First-principles data

## free pair of neutral rubidium and lanthanum atoms, positive sign corresponds to δ+ on La, lowest electronic state obtained
scalar-relativistic r2SCAN results
electric dipole moment μ(r = 2.4 Å): -3.02 D
electric dipole moment μ(r = 2.6 Å): -3.79 D
electric dipole moment μ(r = 2.8 Å): -4.45 D
electric dipole moment μ(r = 3 Å): -4.94 D
electric dipole moment μ(r = 3.25 Å): -5.43 D

## an O vacancy with added Se near the interface of amorphous SiO2 on amorphous InGaZnO4 (model 2), 0.5 Å into the amorphous InGaZnO4 from interface 1
r2SCAN results
remark: one site in one model; includes a wider rearrangement of the stack; a lower structure may be missing; not checked against measurements
binding energy Eb referenced to an isolated Se atom, positive for a bound state, with the defect charge unchanged at +2: 2.34 eV
energy gain on capture of a free Se atom (positive if bound), Fermi level at the a-InGaZnO4 valence band maximum: 2.34 eV
Eb(Se) at EF = midgap of a-InGaZnO4 (vs. free Se atom, Eb > 0 means bound): 2.34 eV
binding energy of Se relative to a free Se atom (positive if bound), Fermi level at the CBM of amorphous InGaZnO4: 3.83 eV

## monoclinic (P21/c) ZrO2 with Sc on 3.12% of the cation sites and Cl on 1.56% of the anion sites, stress-free, one quasi-random Zr31ScO63Cl cell
r2SCAN results
remark: not checked against measurements
shortest cell edge in the pseudocubic setting: 5.154 Å
intermediate axis length of the pseudocubic unit cell: 5.257 Å
longest pseudocubic lattice constant: 5.300 Å

## amorphous TiO2 film surface with an areal OH density of 4.1/nm², reaction MoOCl4 → MoOCl3* + Cl*, 1.46 nm² supercell, gas pressure 10 Pa
transition-state theory on HSE06-D3(BJ)//r2SCAN+rVV10 results
remark: r2SCAN+rVV10 missed its lab check on sticking probabilities; a lower path may exist; one patch of a glass that a learned potential made; the product can fall back, so it assumes a further step that takes 1 s
log10 of the net rate per site in s⁻¹ at 150 °C, for this reaction in the absence of competing ones: 4.0
log10 of the net rate per site in s⁻¹ at 250 °C, for this reaction in the absence of competing ones: 1.7
log10 of the net rate per site in s⁻¹ at 350 °C, for this reaction in the absence of competing ones: -0.8
log10 of the net rate per site in s⁻¹ at 450 °C, for this reaction in the absence of competing ones: -2.7

## Si-O bond breaking by acid hydrolysis (H3O⁺, aqueous) in the Si(OSiH3)2(OH)-OSiH3 cluster model of SiO2, with 3 extra explicit water molecules and 1 M etchant, via an associative route
DLPNO-CCSD(T)/CBS//B3LYP-D4 plus ωB97M-V/SMD solvation results
remark: this method missed its lab check; in ωB97M-V/SMD it lies below a neighboring minimum, so is no barrier from that side; probably too high, as the hydronium must stay beside the bond
free energy of the hydrogen-transfer transition state TS2 with respect to the isolated reactants at 25 °C: 91.9 kJ/mol

## Si(110), with one F on each top Si atom, etch step (*Si)SiF3 + *Si-F → *Si-*Si + SiF4(g) (SiF4 leaving, with a neighbour's F; once the site has reacted with 2 F2), 1.25 nm² cell
rev-vdW-DF2//r2SCAN+rVV10 results
remark: r2SCAN+rVV10 missed its lab check on barriers; a higher saddle may lie on the way; may include the relief of strain in an etched pit; the saddle covers only a later part of the step; the saddle covers only part of the step
reverse barrier from the adsorbed products: 2.31 eV

## free pair of neutral calcium and gallium atoms, lowest state identified, spin-unrestricted SCF
scalar-relativistic r2SCAN results
⟨S**2⟩ at r = 1.1 Å: 0.76
⟨S**2⟩ at r = 1.2 Å: 0.76
⟨S**2⟩ at r = 1.3 Å: 0.76
⟨S**2⟩ at r = 1.4 Å: 0.76
⟨S**2⟩ at r = 1.5 Å: 0.76
⟨S**2⟩ at r = 1.6 Å: 0.76

## surface reaction AlH(N(CH3)3)(ads) → Al(N(CH3)3)(ads) + H(ads) on Co(0001)
rev-vdW-DF2 results
aluminum-hydrogen distance in the activated complex (bond being broken): 2.12 Å
imaginary frequency of the transition state (magnitude, rigid slab): 361 cm-1
net atomic Bader charges summed over the adsorbate in the transition state: 1.25 e